Computed values

LAK on r2SCAN geometries run on amorphous In-Ga-Zn oxide (In:Ga:Zn = 10:1:1), O atom (bonded to 3 In and 1 Zn; 3.84 Å from the defect) at interstitial H (charge -1; as a hydroxyl; nearest metals In at 2.4 Å, In at 2.7 Å, In at 2.8 Å, Ga at 2.9 Å and In at 3.4 Å) (remark: such values missed their lab check; a learned potential made the glass; the structure isn't a minimum in HSE06; it may ionize in a larger cell; metals trap two of the electrons, and in HSE06 such forms are almost never as stable as charge +1; includes a lasting rearrangement of the glass) finished: ¹⁷O NMR quadrupolar coupling parameter C_Q = 3.31 MHz
r2SCAN run on amorphous In-Zn oxide (In:Zn = 2:1), O atom (bonded to 2 In and 1 Zn; to 3 In and 1 Zn without the defect; 3.92 Å from the defect) at interstitial H (charge +1; as a hydroxyl; nearest metals Zn at 2.3 Å, Zn at 2.4 Å, In at 2.7 Å, Zn at 2.9 Å and In at 2.9 Å) (remark: such values missed their lab check; a learned potential made the glass) finished: ¹⁷O NMR quadrupolar coupling parameter C_Q = 2.51 MHz, EFG asymmetry parameter η = 0.71
LAK on r2SCAN geometries run on amorphous mixed oxide of indium, gallium and zinc in the atomic proportions 1:1:4, O atom (neighbours Ga at 1.86 Å (which has 3 O), Zn at 1.94 Å (4 O), In at 2.05 Å (6 O); 3.19 Å from the defect) at an O vacancy holding one H (charge -1; as H on metal; the missing O was bonded to 1 Ga and 2 Zn; nearest metals Zn at 1.4 Å, Ga at 1.8 Å, Zn at 2.0 Å, Zn at 3.4 Å and In at 3.6 Å) (remark: such values missed their lab check; a learned potential made the glass; it may ionize in a larger cell; metals trap two of the electrons, and in HSE06 such forms are almost never as stable as charge +1) finished: ¹⁷O NMR quadrupolar coupling parameter C_Q = 4.62 MHz, EFG asymmetry parameter η = 0.85
r2SCAN run on amorphous oxide of Ga and Zn in the atomic ratio 5:1, O atom (bonded to 3 Ga; to 3 Ga and 1 Zn without the defect; 2.09 Å from the defect) at an O vacancy (charge +2; the missing O was bonded to 3 Ga; nearest metals Ga at 1.8 Å, Ga at 2.4 Å, Ga at 2.6 Å, Ga at 2.9 Å and Ga at 3.3 Å) (remark: such values missed their lab check; a learned potential made the glass; includes a lasting rearrangement of the glass) finished: ¹⁷O NMR quadrupolar coupling parameter C_Q = 6.08 MHz, EFG asymmetry parameter η = 0.37
r2SCAN with semicore states run on amorphous mixed oxide of indium, gallium and zinc in the atomic proportions 2:1:3, O atom (bonded to 1 In and 2 Zn at 1.91 to 2.02 Å), defect-free, quenched sample 5 (remark: such values missed their lab check; a learned potential made the glass) finished: ¹⁷O NMR quadrupolar coupling parameter C_Q = 4.79 MHz
r2SCAN run on amorphous oxide of Ga and Zn in the atomic ratio 1:2, O atom (bonded to 1 Ga and 3 Zn; 3.40 Å from the defect) at an O vacancy (charge +2; the missing O was bonded to 1 Ga and 3 Zn; nearest metals Zn at 2.1 Å, Ga at 2.3 Å, Zn at 2.5 Å, Zn at 2.7 Å and Zn at 2.9 Å) (remark: such values missed their lab check; a learned potential made the glass; includes a lasting rearrangement of the glass) finished: ¹⁷O NMR quadrupolar coupling parameter C_Q = -2.29 MHz, EFG asymmetry parameter η = 0.76
r2SCAN with semicore states run on amorphous mixed oxide of indium, gallium and zinc in the atomic proportions 4:1:1, O atom (bonded to 1 In and 2 Ga at 1.80 to 2.08 Å), defect-free, quenched sample 6 (remark: such values missed their lab check; a learned potential made the glass) finished: ¹⁷O NMR quadrupolar coupling parameter C_Q = 5.43 MHz
r2SCAN with semicore states run on amorphous-phase Ga₂O₃, O atom (bonded to 3 Ga at 1.81 to 1.95 Å), defect-free, quenched sample 6 (remark: such values missed their lab check; a learned potential made the glass) finished: ¹⁷O NMR quadrupolar coupling parameter C_Q = 4.24 MHz
HSE06 on r2SCAN geometries run on amorphous mixed oxide of indium, gallium and zinc in the atomic proportions 4:2:3, O atom (bonded to 2 In and 1 Ga; 3.60 Å from the defect) at an O vacancy with one H 3.7 Å away (charge -1; as H on metal; the missing O was bonded to 1 In, 1 Ga and 2 Zn; the metals nearest to the vacant site are Zn at 1.6 Å, In at 2.0 Å, In at 2.2 Å, Zn at 2.3 Å and Ga at 3.0 Å) (remark: such values missed their lab check; a learned potential made the glass; it may ionize in a larger cell; metals trap two of the electrons, and in HSE06 such forms are almost never as stable as charge +1; the sign means little, as η is near 1) finished: ¹⁷O NMR quadrupolar coupling parameter C_Q = 5.29 MHz
r2SCAN run on amorphous oxide of In and Ga in the atomic ratio 1:2, O atom (bonded to 2 In and 1 Ga; 2.49 Å from the defect) at an O vacancy (charge +2; the missing O was bonded to 3 In and 1 Ga; nearest metals Ga at 2.3 Å, In at 2.3 Å, In at 2.4 Å, In at 2.7 Å and Ga at 2.9 Å) (remark: such values missed their lab check; a learned potential made the glass) finished: ¹⁷O NMR quadrupolar coupling parameter C_Q = 6.24 MHz, EFG asymmetry parameter η = 0.26
HSE06 on r2SCAN geometries run on amorphous oxide of In and Zn in the atomic ratio 1:1, O atom (bonded to 3 In and 2 Zn; to 2 In and 1 Zn without the defect; 3.65 Å from the defect) at interstitial H (charge -1; as a hydroxyl; nearest metals In at 2.6 Å, In at 2.7 Å, In at 3.2 Å, In at 3.2 Å and In at 3.4 Å) (remark: such values missed their lab check; a learned potential made the glass; it may ionize in a larger cell; metals trap two of the electrons, and in HSE06 such forms are almost never as stable as charge +1) finished: ¹⁷O NMR quadrupolar coupling parameter C_Q = 2.69 MHz
r2SCAN with semicore states run on amorphous mixed oxide of indium, gallium and zinc in the atomic proportions 1:3:6, O atom (bonded to 2 Ga and 1 Zn at 1.81 to 2.04 Å), defect-free, quenched sample 7 (remark: such values missed their lab check; a learned potential made the glass; the sign means little, as η is near 1) finished: ¹⁷O NMR quadrupolar coupling parameter C_Q = 4.48 MHz